Simulation summary

PET-OMat-S (machine-learned potential) predicts that MgGeSi2As4 (I-4, no. 82) has a cell volume per atom of 24.2 A^3/atom. LDA predicts that BiMnS3 (C2/m) (+0.75% biaxial strain in the (010) plane) has a computed bandgap energy of 0.33 eV. GFN1-xTB (tight binding) predicts that ordered Si0.125Ge0.875 (Cm, no. 8) has a cell volume per atom of 24.0 A^3/atom. MACE-MPA-0 (machine-learned potential) gives Pb2ZrTiO6 (P4/mmm) (remark: without LO-TO splitting) a maximum zone-center phonon frequency (no LO-TO splitting) of 716 cm-1. r2SCAN gives ordered In0.875Al0.125N (Pm, no. 6) (+1% (001) biaxial strain, out-of-plane dimension fixed) a mean nearest-neighbour (NN) spacing of 2.101 angstrom, a d_min(In–first shell) of 2.145 angstrom and a longest In–neighbour distance in the first coordination sphere of 2.279 angstrom. MACE-MPA-0 (machine-learned potential) gives ScGe2TaO8 (I-4, no. 82) a cell volume per atom of 10.3 A^3/atom. MACE-MPA-0 (machine-learned potential) predicts that hexagonal nickel(II) telluride (biaxial ε∥ = +1%, (0001) plane) (remark: without LO-TO splitting) has a maximum zone-center phonon frequency (no LO-TO splitting) of 199 cm-1. PBE gives MoZrN2 (P-6m2, no. 187) (biaxial ε∥ = +3%, (0001) plane) an electronic DOS in a window of about ±0.2 eV centered on the Fermi energy of 0.266 states/eV per atom, a mean Fermi velocity ⟨vF⟩ of 2.279 10⁵ m/s, a total energy per atom referenced to zero strain of 33.00 meV atom⁻¹ and an average in-plane stress (tensile positive) of 14.90 GPa. PBE gives AlInO3 (C2/m, no. 12) (at 2 gigapascals) a cell volume per atom of 12.0 A^3/atom. WC predicts that SnPdSb2 (R3m, no. 160) has a computed bandgap energy of 0.00 eV. rev-vdW-DF2 gives Al2PSb (P-4m2) (+2.4% uniaxial strain along [100]) a cell volume per atom of 25.4 A^3/atom. r2SCAN gives Mn4Cr3CaO12 (Im-3, no. 204) a net spin moment of 1.20 μ_B/atom. PBEsol predicts that Ti4C3N (Pm-3m, no. 221) has an electronic DOS in a window of about ±0.2 eV centered on the Fermi energy of 0.221 states/eV per atom, a GH of 207.1 GPa, an isotropic Young's modulus in the Voigt–Reuss–Hill (VRH) scheme of 497.0 GPa, an elastic modulus C11 of 580.5 GPa, an elastic modulus C12 of 124.0 GPa and an elastic modulus C44 of 194.1 GPa. SevenNet-0 (machine-learned potential) predicts that In4N3F3 (C2, no. 5) (remark: without LO-TO splitting) has a maximum zone-center phonon frequency (no LO-TO splitting) of 589 cm-1. PBEsol gives Sn2Si5Ge7 (Imm2, no. 44) (Imm2 ordering, 43% unlike pairs) a cell volume per atom of 23.1 A^3/atom. PBEsol+D3 gives ordered SnS1.5Se0.5 (Pm, no. 6) (remark: doubtful: it includes the strain energy of another functional's geometry) an energy relative to the ordered P21/m structure of 0.711 meV atom⁻¹.